DFT results

[r²SCAN] Y3Co2Ga4 [C2/m]: bulk modulus B0 = 83 GPa
[r2SCAN+rVV10] C26H10F2N4S2 [P-1]: bulk modulus B0 = 14 GPa
[r2SCAN+rVV10] Sr2AuP2 [#12]: bulk modulus B0 = 63 GPa
[r²SCAN] Y3Sc [#44]: bulk modulus B0 = 43 GPa
[r²SCAN] CaRh2GaP [#107]: bulk modulus B0 = 118 GPa
[r²SCAN] Mn3C [#62]: bulk modulus B0 = 115 GPa
[r²SCAN] Mg3CoPd2Sn3 [P-62m]: bulk modulus B0 = 92 GPa
[r²SCAN] SrCa5O6 [C2/m]: bulk modulus B0 = 112 GPa